harmonic transition-state theory on RPBE//rev-vdW-DF2 gives Ru adatom formation via Ru(CH3C(O)CC(CH3)O)* → Ru* + CH3C(O)CC(CH3)O* on the Al-terminated (100) face of RuAl a log10 of the rate constant of the forward reaction in s⁻¹ at 200 °C of 6.2, a log10 of the rate constant of the forward reaction in s⁻¹ at 300 °C of 7.4, a log10 of the rate constant of the forward reaction in s⁻¹ at 400 °C of 8.2 and a log10 kb (s⁻¹ per site, unit coverages) at 300 °C of 1.3. rev-vdW-DF2 gives cyclo[CH2CH2CH2CH2CH2CH2] adsorbed on W(110) a d_C–C of the adsorbed species of 1.53 angstrom. GGA-PBEsol predicts that N-substituted m-phase Hf0.5Zr0.5O2 (P21/c) with an anion-site N fraction of 9.38% and a compensating O-vacancy fraction of 4.69% (no applied stress, one SQS realization with cell contents Hf16Zr16O55N6) (remark: not checked against measurements) has a mean optical dielectric constant of 5.38. ωB97M-V//ωB97X-D3(BJ) gives gaseous CF3CH2I (name: 1,1,1-trifluoro-2-iodoethane) an IE_v of 9.84 eV and an adiabatic ionization potential of 9.75 eV. rev-vdW-DF2 gives substitutional defect Au_Se in an unsupported 2H-WSe2 sheet one monolayer thick (remark: such values missed their lab check) a (0/+) donor level above the valence band of 0.55 eV, a (0/+) donor level below the conduction band of 1.05 eV, a Fermi-level position of the +1/0 charge-state transition, with the vacuum level as zero of -4.77 eV, a (−/0) acceptor level above the valence band of 1.50 eV, a (−/0) acceptor level below the conduction band of 0.10 eV and a Fermi-level position of the 0/-1 charge-state transition, with the vacuum level as zero of -3.81 eV. ωB97M-V/C-PCM//B3LYP-D4 predicts that the breaking of the Ge-O bond in a cluster model of SiGe, GeH2(SiH3)-OH, by aqueous H2O2 along a pathway that preserves the latter's O-O bond (with 3 extra explicit water molecules and 1 M etchant, via an associative route) (remark: this method missed its lab check) has a Gibbs energy of activation at 25 °C taken as the largest increase from the reactants or any preceding minimum of 96.3 kJ/mol and a log10 of the Eyring rate constant per bond (s⁻¹) at 25 °C and 1 M etchant of -4.1. r2SCAN on HSE06 geometries gives a substitutional Cl impurity (ClSi) in elemental silicon (charge +2, spin 1/2, about C2v symmetry, nucleus: Cl with 2 Si at 2.39 to 2.47 Å, part of the defect, 2.97 Å from the atom with the most spin) a ³⁵Cl nuclear quadrupole coupling constant e²qQ/h of -24.4 MHz and a Voronoi spin population of the atom of 0.055 electrons. rev-vdW-DF2 predicts that the band of the S-H stretch of SH bonded to Hf (one mode per cell) at the reacting site after the step O-HfCl3* + H2S → O-HfCl2(SH)* + HCl (earlier: HfCl4 binds at O-H and loses Cl as HCl) on hydroxylated (101) face of α-cristobalite SiO2 with 4.9 OH nm⁻² present as single silanols (1.6 nm² supercell) (remark: not checked against measurements; the product may have lower forms) has an IR intensity per cell from the dynamic dipole normal to the surface of 0.1 km/mol. r2SCAN+rVV10 gives polar orthorhombic (Pca21) ZrO2 with Sc on 6.25% of the cation sites and compensating vacancies on 1.56% of the O sites (clamped to the polar phase's (001) plane at -3% biaxial strain, in its own lowest orientation, one quasi-random Zr30Sc2O63 cell) a mean Bader charge on Sc atoms of 2.11 e, a mean Bader charge on Zr atoms of 2.68 e and a mean Bader charge on O atoms of -1.34 e. scalar-relativistic PBE0 gives an isolated pair of neutral Y and Pd atoms (lowest electronic state found, head-on collision, by centre-of-mass energy) (remark: not checked against measurements) a r_min(E = 1000 eV) of 0.676 angstrom and a r_min(E = 3000 eV) of 0.4778 angstrom. ωB97X-D3(BJ) predicts that gaseous HfClBr2⁻ (singlet, anion of: dibromochlorohafnium) has a ZPE correction of 0.056 eV. HSE06 (relaxed in HSE06) gives F_O in amorphous In-Ga-Zn-O (In:Ga:Zn = 1:3:6) (O site, pre-defect nearest-neighbor distances 2.12 Å (In), 2.15 Å (Zn), 2.29 Å (In), 2.41 Å (In)) (remark: a learned potential made the glass; not checked against measurements; one site in one model) a (−/+) transition level below the conduction band of -0.28 eV. RPBE//rev-vdW-DF2 gives F adatom on the Ru(0001) surface with an initial B areal density of 23.6 nm⁻² (1.02 nm² surface supercell) (remark: the same calculation in rev-vdW-DF2 missed its lab check on clean surfaces; the surface itself rearranges; the layer rearranges into a lower form than its reference; the search may have missed a lower arrangement of the layer) a binding energy to the surface (negative if bound) of -4.73 eV and an adsorption energy difference from the bare surface (positive if weaker) of -0.99 eV. CCSD(T)//PBE0-D3(BJ) predicts that the gas-phase reaction La(iBu)3 → LaH(iBu)2 + Me2C=CH2 (remark: not checked against measurements) has an enthalpy of reaction at 298 K of 107.8 kJ/mol. PBEsol on r2SCAN+rVV10 geometries gives a T-phase (P4mm) BaTiO3 (001) layer between two grounded Al (001) contacts (16 cation planes thick, ending in TiO2 below and BaO above, fcc Al strained to fit the film, abrupt single-domain model, polarized away from the top interface) (remark: the same calculation in HSE06 missed its lab check; an electrode reconstructed; carriers spilled into the film in r2SCAN+rVV10, so barriers and fields reflect a pinned band edge, not the interface) an electron injection barrier at the electrode from which the polarization points away of -0.44 eV, an n-type SBH (polarization into the interface) of -0.14 eV, a p-type SBH (polarization away from the interface) of 2.25 eV and a hole barrier height for polarization directed toward the interface of 1.96 eV. scalar-relativistic CCSD(T) gives a free pair of neutral neon and lutetium atoms (lowest electronic state found, relative to the separated-atom limit) (remark: not checked against measurements) an interaction energy at a separation of 2.2 Å of 0.703 eV, an interaction energy at a separation of 2.4 Å of 0.452 eV, an interaction energy at a separation of 2.6 Å of 0.294 eV, an interaction energy at a separation of 2.8 Å of 0.209 eV, an interaction energy at a separation of 3 Å of 0.138 eV and an interaction energy at a separation of 3.25 Å of 0.087 eV. r²SCAN predicts that B-substituted wurtzite AlN (16.7% cation-site substitution) ((0001) film, in-plane biaxial strain -3%, a single quasi-random Al40B8N48 configuration, best (lowest) unconstrained path found for reversing P in 48 f.u.) (remark: not checked against measurements) has a ferroelectric switching barrier of 77.5 meV per formula unit. GGA-PBEsol gives vacancy-compensated Gd-doped ZrO2 in the antipolar Pbca structure, 6.25% Gd on cation sites, 1.56% V_O on O sites (in-plane lattice fixed to the polar phase's (111) plane at -3% biaxial strain, most stable orientation of this phase, one Zr30Gd2O63 special quasirandom structure) (remark: not checked against measurements; 4f levels left out) a calculated bandgap (counting any defect levels) of 3.59 eV. ωB97M-V//ωB97X-D3(BJ) predicts that gaseous NbFCl⁻ (triplet, anion of: chlorofluoroniobium) (remark: a ground state's spin is unsure) has a ΔE_elec (quintet − triplet) of 0.34 eV. r2SCAN+rVV10 gives polar orthorhombic (Pca21) ZrO2 with Al on 6.25% of the cation sites and compensating vacancies on 1.56% of the O sites ((111) film at -1% biaxial strain, one quasi-random Zr30Al2O63 cell, uniform polarization reversal with the polar and spacer layers swapping roles) (remark: this method missed its lab check; the polar phase is strongly distorted; real films switch at far lower fields) a forward intrinsic coercive field (maximum-slope estimate from the switching path) of 4.6 MV/cm and an Ec,int from the path's maximum slope, backward direction of 2.2 MV/cm. RPBE on r2SCAN geometries predicts that vacancy-assisted Mn migration in nickel monoaluminide in Pm-3m (Ni-substitutional, in a pair with V_Ni, rich limits at Δμi = 0 or zero vacancy formation energy, whichever is reached first, without other compounds) (remark: the same calculation in r2SCAN missed its lab check; an upper bound; diffusion in real samples may be far faster) has a Q with thermal equilibrium vacancies (Ni-rich limit) of 3.43 eV and a Q with thermal equilibrium vacancies (Al-rich limit) of 2.39 eV. ωB97X-D3(BJ) predicts that gaseous SOF3 (name: trifluorooxosulfur) has a lowest Hirshfeld spin population among the fluorine atoms of 0.03 and a highest Hirshfeld spin population among the fluorine atoms of 0.22. LAK on r2SCAN geometries gives an O atom (bonded to 2 In and 2 Zn at 2.05 to 2.26 Å) in indium zinc oxide (amorphous, 1 In per 5 Zn) (no defects, quench #2) (remark: such values missed their lab check; a learned potential made the glass) a C_Q(¹⁷O) of 2.82 MHz. r2SCAN-D4//ωB97X-D3(BJ) gives S⁻ formation from gaseous SbS2 by electron-induced ion-pair dissociation, leaving SbS⁺ (remark: not checked against measurements) a reaction threshold energy from thermochemistry at 0 K of 8.40 eV. transition-state theory on rev-vdW-DF2//r2SCAN+rVV10 predicts that the reaction [C4H12NSi]* + Mo(cht)(CO)3 → [C4H12NSi]Mo(cht)(CO)2* + CO (Mo(cht)(CO)3 = tricarbonyl(cycloheptatriene)molybdenum) at a full inhibitor layer of bis(dimethylamino)dimethylsilane (bound by SiMe2(NMe2)2 + H* → SiC4H12N* + C2H7N; 1.8 per nm²), less one molecule per cell, on amorphous Al2O3 with 7.2 OH/nm² (10 Pa gas pressure, 1.11 nm² cell) (remark: not checked against measurements; from a constrained structure, not a true saddle; one patch of a glass that a learned potential made; the constraint may raise the top; the slab has a lower form; with estimated vibrations) has a log10 of the first-order rate constant for reaction of the adsorbed species, in s⁻¹, at 250 °C of -4.5. ωB97M-V//ωB97X-D3(BJ) gives gas-phase cleavage of the parent ion CH2FBr⁺ into the fragment ion CHFBr⁺ and atomic H (remark: not checked against measurements) a dissociation energy D_0 of 1.76 eV. r²SCAN gives Ge-doped polar orthorhombic Hf0.5Zr0.5O2 (Pca2₁) with Ge on 6.25% of cation sites ((001) film with εxx = εyy = 0% in the film plane, one quasirandom Hf15Zr15Ge2O64 supercell, monodomain, index 1 for the long axis, index 3 for the polarization direction relative to fluorite) (remark: not checked against measurements) a stiffness tensor element c44 of 83 GPa, a stiffness tensor element c55 of 56 GPa and a stiffness tensor element c66 of 102 GPa. ωB97M-V//PBE0-D3(BJ) gives the gas-phase reaction SnCl3(OiPr) → SnHCl3 + Me2CO (remark: not checked against measurements) an enthalpy of reaction at 298 K of 68.6 kJ/mol, a reaction Gibbs free energy at 298 K and 1 bar of 17 kJ/mol, a reaction Gibbs free energy at 500 K and 1 bar of -20 kJ/mol and a reaction Gibbs free energy at 700 K and 1 bar of -56 kJ/mol. HSE gives Cr on the Ga site (CrGa) in gallium(III) arsenide (remark: spin-orbit coupling matters here, and is left out; less sure for a partly filled d or f shell; a charge may not be stable; this method missed its lab check) a (0/+) donor level above the valence band of 0.08 eV and a (0/+) donor level below the conduction band of 1.27 eV. When GaAs (F-43m) is measured, the defect level above the valence band is 0.4 eV (for Cr, donor, substitutional, absorption photoionization). PBE0-D3(BJ)//ωB97X-D3(BJ) predicts that the ion-pair process e⁻ + HfCl(NH3) → [HfCl]⁻ + [NH3]⁺ + e⁻ (gas phase) (remark: not checked against measurements) has a reaction threshold energy from thermochemistry at 0 K of 10.65 eV. PBEsol on r2SCAN+rVV10 geometries predicts that structurally distorted (100)-oriented cubic TaN with a bare surface (remark: the thin slab distorts; the surface is metastable, as it has a lower form) has a work function Φ of 3.49 eV. HSE gives Hg on the Ga site (HgGa) in β-gallia in C2/m (6-fold O-coordinated Ga site, mean distance 2.00 Å, total magnetic moment 2 μB for q = +1 and 1 μB for q = 0) (remark: from an extrapolated curve; such barriers missed their lab check, and real ones can be far lower) a classical e⁻ capture barrier (CCD curve crossing, q_initial = +1) of 1.81 eV.